Calculated properties

Formula  Space group  Case  Method  Remark  Result
In-Ga-Zn oxide (amorphous, 1:2:1 metal atomic ratio)  -  Ga atom (bonded to 5 O; to 4 O without the defect; 3.58 Å from the defect) at interstitial H (charge -1; as H on metal; nearest metals Ga at 1.6 Å, In at 2.1 Å, Zn at 2.9 Å, Zn at 3.4 Å and Zn at 3.4 Å)  r2SCAN  such values missed their lab check; a learned potential made the glass; usually not the lowest form at this charge; includes a lasting rearrangement of the glass; the sign means little, as η is near 1  quadrupole coupling C_Q of ⁷¹Ga -16.0 MHz; field-gradient asymmetry η 0.94
(001)-oriented ferroelectric KNbO₃ film (P4mm) sandwiched between short-circuited iridium-terminated IrAl(001) electrodes  -  16 cation planes thick, ending in NbO2 below and KO above, CsCl-type IrAl strained to fit the film, abrupt single-domain model, polarized toward the top interface, reached by spontaneous reversal from the opposite polarity, planes counted from the interface that the polarization points away from  r²SCAN+rVV10  not checked against measurements; the electrode is strained by up to 6.1%  mean cation Bader charge in cation plane 7 2.85 e; mean cation Bader charge in cation plane 8 0.83 e; mean cation Bader charge in cation plane 9 2.85 e; mean cation Bader charge in cation plane 10 0.83 e; mean cation Bader charge in cation plane 11 2.85 e; mean cation Bader charge in cation plane 12 0.83 e
Ta₂C  P3̄m1  rhodium substitutional on carbon, chemical potentials bounded by the elemental phases or spontaneous vacancy formation, competing compounds not considered  RPBE on r²SCAN geometries  not checked against measurements  solution energy (Ta-rich, Rh from bulk Rh) 4.09 eV; solution energy (C-rich, Rh from bulk Rh) 6.08 eV
amorphous In-Ga oxide (In:Ga = 1:5)  -  O atom (neighbours Ga at 1.88 Å (which has 4 O), Ga at 1.89 Å (5 O), Ga at 1.91 Å (5 O)), defect-free, quenched sample 5, 1 eV broadening, energy scale calibrated to ZnO's measured peak  r²SCAN with half a core hole  such values missed their lab check; a learned potential made the glass  onset of the O K-edge absorption (where the cross-section reaches 0.25 Mb) 533.04 eV; centroid of the O K-edge absorption (over 528 to 548 eV) 539.39 eV; peak energy of the O K-edge absorption (1st of 3 peaks) 535.1 eV; peak energy of the O K-edge absorption (2nd of 3 peaks) 539.0 eV; peak energy of the O K-edge absorption (3rd of 3 peaks) 547.2 eV
clean amorphous Al₂O₃  -  Cl atom (bonded to Al of the surface) of reacted SiH2Cl2 (split into ClH2Si (on O) and Cl (on Al)), adsorbate coverage of 0.90 per nm²  PBEsol ΔSCF on r²SCAN+rVV10 geometries  not checked against measurements; one small patch, and a learned potential made the glass; other products may be lower  core-level Cl 2p3/2 binding-energy shift (relative to Cl bonded to Si in gaseous SiH2Cl2) -2.10 eV
the gas-phase silylation HfF4 + SiHCl3 → Hf(SiCl3)F3 + HF  -  -  PW6B95-D3(BJ)//ωB97X-D3(BJ)  not checked against measurements; an atom bridges the metal and another atom in the product  reaction enthalpy at 298 K 208.2 kJ/mol
N_O near the a-Al₂O₃/a-InGa₃Zn₂O₈ interface  -  1.8 Å into the amorphous Al2O3 from interface 1, at a site bonded to 2 Al + 1 Ga, Fermi level at the VBM of amorphous InGa3Zn2O8, against N2 molecules and O2 molecules  r2SCAN  one site in one model; not checked against measurements  formation energy (charge +1) 3.88 eV; formation energy (charge 0) 4.74 eV; formation energy (charge -1) 6.37 eV
hydroxylated monoclinic ZrO2(-111), with 4.5 bridging OH per nm²  -  C atom (bonded to 2 H and 2 C) of intact adsorbed (3-aminopropyl)triethoxysilane, coverage 0.75 per nm²  r²SCAN on r²SCAN+rVV10 geometries  a bond of the surface opens  Bader charge of C (ground state) 0.04 e; Bader charge of C (with the core hole, counting its charge) -1.06 e; adsorbate's gain of Bader electrons with the core hole (which overstates the charge transfer) 0.11
the reaction HCOOH* → COOH* + H* on Mo(110) precovered with 1.7 (CH3)3CN per nm²  -  1.75 nm² cell  optB88-vdW//rev-vdW-DF2  the same calculation in rev-vdW-DF2 missed its lab check on clean surfaces' barriers; any barrier to entering the layer is left out  energy of the transition state relative to the gas-phase reactant -1.35 eV
Si-site Cu at the (111) twin boundary in NiSi (MnP structure type)  -  solute coverage of one atom per 1.14 nm²  r2SCAN  not checked against measurements; the cut leaves faces that lie above the crystal's plain ones  Rice-Wang change in the work of separation per solute atom (negative if embrittling) (solute at its most stable site on either fracture surface) -0.63 eV; change in the work of separation per area (solute at its most stable site on either fracture surface) -0.09 J/m²; free-surface segregation energy from a substitutional site in bulk NiSi (negative if bound) (solute at its most stable site on either fracture surface) -0.55 eV
beta-Ga2O3  C2/m  Ca on Ga's site next to a vacancy of Ga, on the Ga site with 4 O neighbours at a mean 1.84 Å and the Ga site with 6 O neighbours at a mean 2.00 Å, net spin 2 μB at charge 0 and 1 μB at charge -1  r2SCAN  the same atoms are lower as another defect; the spin is unsure  mass-weighted displacement ΔQ between the charge states (0/-1) 2.50 amu^½ Å; largest displacement of an atom between the charge states (0/-1) 0.23 Å
Si  -  substitutional selenium dopant next to a lattice vacancy, charge-state-specific ground-state geometry  r2SCAN  the spin is unsure  transition level above valence band (+1/0) 0.33 eV; pressure coefficient of the transition level's height above the valence band (+1/0) 3 meV/GPa; pressure coefficient of the transition level's depth below the conduction band (+1/0) -20 meV/GPa
amorphous GaZnO_x (Ga/Zn = 2/1)  -  Ga atom (bonded to 4 O; 3.08 Å from the defect) at interstitial H (charge -1; as H on metal; nearest metals Ga at 1.7 Å, Zn at 1.8 Å, Ga at 2.2 Å, Zn at 3.0 Å and Ga at 3.1 Å)  r2SCAN  such values missed their lab check; a learned potential made the glass; usually not the lowest form at this charge  quadrupole coupling C_Q of ⁷¹Ga 20.9 MHz; field-gradient asymmetry η 0.52
sublimation 1/2 La2(OtBu)2(C5H5)4(s) → LaC14H19O(g)  -  hypothetical molecular crystal isostructural with its erbium counterpart, space group P21/c, 2 formula units per primitive cell  r²SCAN+rVV10//rev-vdW-DF2  the same calculation in rev-vdW-DF2 missed its lab check on differences between like compounds  static sublimation energy (no vibrations) 193.6 kJ/mol; sublimation enthalpy at 298 K 186.0 kJ/mol
wet-etch step in which H₃PO₄ in water breaks the Zr-O bond of the ZrO₂ cluster model Zr(OH)₃-OZr(OH)₃  -  6 additional explicit water molecules, 1 M etchant, pathway in which the metal first binds the incoming group  ωB97M-V/SMD//B3LYP-D4  this method missed its lab check; the metal has fewer neighbors than in many solids, so may react far more easily than its film; the metal may hold too few waters; ωB97M-V's barriers on metals are below measured ones; forms with a further bridge, which can be much lower, were left out  gas-phase electronic part of the Gibbs energy barrier at 25 °C 147.1 kJ/mol; continuum solvation part of the Gibbs energy barrier at 25 °C -75.1 kJ/mol; zero-point part of the Gibbs energy barrier at 25 °C -7.5 kJ/mol; thermal enthalpy part of the Gibbs energy barrier at 25 °C 1.2 kJ/mol; entropic (-TΔS) part of the Gibbs energy barrier at 25 °C -4.0 kJ/mol
SiH₂(CH₃)₂(a) → SiH(CH₃)₂(a) + H(a) on the W(110) facet  -  -  rev-vdW-DF2  not checked against measurements  reaction energy (each species adsorbed separately) -0.24 eV
amorphous In-Ga oxide (In:Ga = 3:1)  -  O atom (bonded to 4 In; 2.67 Å from the defect) (the lower in shift of 2 such) at an O vacancy holding two H (charge 0; as two H on metals; the missing O was bonded to 3 In and 1 Ga; nearest metals In at 2.1 Å, Ga at 2.2 Å, In at 2.3 Å, In at 2.4 Å and In at 3.3 Å)  r2SCAN  not checked against measurements; a learned potential made the glass; with the core hole its sign may differ  initial-state O 1s binding-energy shift (relative to its element's mean in the defect-free film) -0.15 eV; initial-state O 1s binding-energy shift (relative to the same atom without the defect) 0.15 eV
oxygen vacancy near the a-Al₂O₃/a-InGaZn₄O₇ interface  -  0.4 Å from interface 2 on the amorphous Al₂O₃ side  HISS  one site in one model; a metastable level in HSE06; the defect moves or rebonds away from this site; the same calculation in HSE06 missed its lab check  transition level above valence band of amorphous InGaZn4O7 (+1/0) 3.00 eV
InGaZnO4 (R3m) with Sb on 4% of the Zn sites (4.9×10²⁰ cm⁻³)  -  crystal with Ga and Zn in separate layers, periodic array of neutral dopants, at the undoped r2SCAN lattice, site symmetry m, no spin-orbit coupling  r2SCAN  the same calculation in HSE06 missed its lab check  calculated change in the band gap on doping (between the host-like band edges) 0.298 eV
wet-etch step in which HF in water breaks the Si-N bond of the SiCN cluster model SiF₃-N(CH₃)₂  -  with 3 extra explicit water molecules and 1 M etchant, via an associative route  PBE0-D3(BJ)/SMD//B3LYP-D4  this method missed its lab check; in ωB97M-V/SMD it lies below a neighboring minimum, so is no barrier from that side  Gibbs energy of the second transition state relative to the separated reactants (2 H transfers, 25 °C) 9.3 kJ/mol
MoSi₂  -  step along [1-11] on the (110) surface, C11b structure, unreconstructed, one-layer-high step edge  RPBE on rescaled PBEsol geometries  the same calculation in r2SCAN+rVV10 missed its lab check; not converged with the slab's thickness or the k-mesh  ratio of step energies (this one's per length to that of the step along [1-10]) 2.15
Ir(111) (clean)  -  band of the antisymmetric deformation of CH3 bonded to Ir (mixed with the umbrella of CH3 bonded to N; antisymmetric deformation of CH3 bonded to Si; 2 modes per cell) at the reacting site after the step SiMe3* → SiMe2* + Me* (earlier: SiMe3(NMe2) dissociates at its bond to NMe2), computational cell 1.0 nm² in area  r²SCAN+rVV10  such values missed their lab check in r2SCAN+rVV10; the product may have lower forms  harmonic wavenumber of the band's lowest mode 1423 cm-1; harmonic wavenumber of the band's highest mode 1432 cm-1
non-crystalline HfO₂ carrying 6.7 OH per nm² of surface  -  C atom (bonded to N and 3 C) of intact adsorbed tBuNH2, adsorbate coverage of 0.84 per nm²  r²SCAN+rVV10  one small patch, and a learned potential made the glass  bond length C-N 1.49 Å; shortest bond length C-C 1.52 Å; longest bond length C-C 1.53 Å; height above the adsorbate-free surface's top heavy atom -0.1 Å
dissociation of adsorbed CH₃CH₂I into adsorbed CH₂CH₂I and H on CO-precovered Ru(0001) (9.8 CO per nm²)  -  slab area 1.02 × 10⁻¹⁴ cm² per cell  optB88-vdW//rev-vdW-DF2  the same calculation in rev-vdW-DF2 missed its lab check on clean surfaces' barriers; only an estimate, as no saddle converged; further bonds break past the saddle  activation barrier from the adsorbed reactant 1.29 eV
MgO  -  rhenium substitutional on magnesium, charge +3, spin 1, about D4h symmetry, nucleus: O with 6 Mg at 2.04 to 2.14 Å, 4.68 Å from the atom with the most spin, mean of 8 alike  r²SCAN on HSE06 geometries  in a test radical the isotropic part was over 25% off the all-electron value  isotropic ¹⁷O hyperfine coupling a -0.33 MHz; axial ¹⁷O hyperfine coupling b (A∥ = a + 2b) -0.21 MHz
amorphous In-Ga oxide (In:Ga = 1:1)  -  O atom (bonded to 1 In and 2 Ga; 3.00 Å from the defect) at an O vacancy with one H 3.2 Å away (charge -1; as H on metal; the missing O was bonded to 1 In and 2 Ga; the metals nearest to the vacant site are In at 1.7 Å, Ga at 1.7 Å, Ga at 2.2 Å, Ga at 2.6 Å and Ga at 3.5 Å)  LAK on r²SCAN geometries  such values missed their lab check; a learned potential made the glass; metals trap two of the electrons, and in HSE06 such forms are almost never as stable as charge +1; includes a lasting rearrangement of the glass  quadrupole coupling C_Q of ¹⁷O 5.32 MHz
SiC  P6₃mc  recoiling Si atom, 4H polytype, PKA on one of the inequivalent sites with 4 C nearest neighbors, 192-atom supercell at 0 K, recoil along [1 -0.61 -0.39 0.7], 33° from the direction to a bonded neighbor, impact parameter 0.7 Å with the Si atom 3.0 Å ahead, single trajectory at a PKA energy of 81 eV  r²SCAN molecular dynamics  -  distance of the struck atom from its site (at 415.01 fs) 0.11 Å
diffusion of Zn along the Σ9 (221)[11̄0] symmetric tilt grain boundary of fcc Rh  -  -  RPBE  the same calculation in r2SCAN missed its lab check  activation energy including any defect formation (along [1-10]) 1.86 eV; activation energy including any defect formation (along [11-4]) 2.04 eV; activation energy in the easiest direction minus the bulk's -1.38 eV; activation energy in the easiest direction minus the bulk's, plus the segregation energy -1.49 eV
In-Ga-Zn oxide (amorphous, 4:2:3 metal atomic ratio)  -  O atom (neighbours Ga at 1.92 Å (which has 4 O), Zn at 1.94 Å (4 O), Ga at 1.98 Å (5 O), In at 2.63 Å (5 O); 3.35 Å from the defect) at an O vacancy (charge 0; the missing O was bonded to 2 In and 1 Ga; nearest metals Ga at 1.4 Å, In at 1.8 Å, In at 2.3 Å, Zn at 2.7 Å and Zn at 3.4 Å), spectral broadening 1 eV, measured ZnO peak used as the energy calibration standard  r²SCAN with a full core hole  such values missed their lab check; a learned potential made the glass  onset of the O K-edge absorption (where the cross-section reaches 0.25 Mb) 532.30 eV; centroid of the O K-edge absorption (over 528 to 548 eV) 538.58 eV; peak energy of the O K-edge absorption (1st of 2 peaks) 534.8 eV; peak energy of the O K-edge absorption (2nd of 2 peaks) 538.3 eV
amorphous In-Ga-Zn oxide (In:Ga:Zn = 4:1:1)  -  O atom (bonded to 4 In; 3.80 Å from the defect) at interstitial H (charge -1; as H on metal; nearest metals Zn at 1.7 Å, In at 1.8 Å, Ga at 2.8 Å, In at 3.3 Å and In at 3.4 Å)  r2SCAN  not checked against measurements; a learned potential made the glass; usually not the lowest form at this charge; without the cell's charged background, about 0.2 eV higher per unit of positive charge; with the core hole its sign may differ  initial-state O 1s binding-energy shift (relative to its element's mean in the defect-free film) -0.19 eV; initial-state O 1s binding-energy shift (relative to the same atom without the defect) 0.19 eV
amorphous GaZnO_x (Ga/Zn = 1/5)  -  O atom (neighbours Ga at 1.81 Å (which has 4 O), Ga at 1.86 Å (3 O), Zn at 1.98 Å (4 O); 3.56 Å from the defect) at an O vacancy holding one H (charge 0; as H on metal; the missing O was bonded to 1 Ga and 3 Zn; nearest metals Zn at 1.6 Å, Ga at 1.9 Å, Zn at 2.3 Å, Zn at 2.3 Å and Ga at 3.2 Å)  r2SCAN  a learned potential made the glass; it may ionize in a larger cell; this form is never the stable one in HSE06  net s spin on the atom (in its PAW sphere) 0.007 electrons; net p spin on the atom (in its PAW sphere) 0.046 electrons
non-crystalline InGaZnO₄ with 6.9 surface OH per nm²  -  reaction O-SiH2Cl* + H2O → O-SiH2(OH)* + HCl (co-reactant's ligand exchange; following O-H* + SiH2Cl2 → O-SiH2Cl* + HCl; the grafted Si is bonded to one O of the surface), slab model with a 1.16 nm² lateral cell  ωB97M-V//r²SCAN+rVV10  r2SCAN+rVV10 missed its lab check on barriers; one patch of a glass that a learned potential made; other bonds change too; the saddle covers only part of the step  activation barrier (from the adsorbed state) 1.21 eV; transition-state energy (relative to the separated reactants) 0.50 eV; reverse barrier (from an intermediate) 1.21 eV